P on Ru's site in amorphous Ru37Ta37N26, mean over sites
functional: r2SCAN meta-GGA
remark: not checked against measurements; a learned potential made the glass; only 1 site gave a value; sites were chosen for an easy hop of the host's atom
binding energy to a neighbouring Ru vacancy (positive if they attract): 0.13 eV
activation energy of the vacancy hop relative to Ru's own (barrier difference less binding): -0.03 eV

Be on Ru's site in amorphous Ru80P20, mean over sites
functional: RPBE on r2SCAN geometries
remark: not checked against measurements; a learned potential made the glass; sites were chosen for an easy hop of the host's atom
binding energy to a neighbouring Ru vacancy (positive if they attract): 0.03 eV

Ag at an Ru site in a-Ru50Zr50, averaged over the different sites
functional: PBEsol on r2SCAN geometries
remark: not checked against measurements; a learned potential made the glass; sites were chosen for an easy hop of the host's atom
binding energy to a neighbouring Ru vacancy (positive if they attract): -0.01 eV
barrier to hop into a neighbouring Ru vacancy: 0.75 eV

Na at an Ru site in a-Ru70Ta30, averaged over the different sites
functional: r2SCAN meta-GGA
remark: not checked against measurements; a learned potential made the glass; only 1 site gave a value; sites were chosen for an easy hop of the host's atom
binding energy to a neighbouring Ru vacancy (positive if they attract): 0.44 eV
barrier to hop into a neighbouring Ru vacancy: 0.36 eV

Re on Ru's site in amorphous Ru80P20, mean over sites
functional: PBEsol on r2SCAN geometries
remark: not checked against measurements; a learned potential made the glass; sites were chosen for an easy hop of the host's atom
binding energy to a neighbouring Ru vacancy (positive if they attract): -0.04 eV
barrier to hop into a neighbouring Ru vacancy: 1.10 eV

Si on Ru's site in amorphous Ru50Zr50, mean over sites
functional: r2SCAN meta-GGA
remark: not checked against measurements; a learned potential made the glass; sites were chosen for an easy hop of the host's atom
binding energy to a neighbouring Ru vacancy (positive if they attract): -0.04 eV
barrier to hop into a neighbouring Ru vacancy: 1.49 eV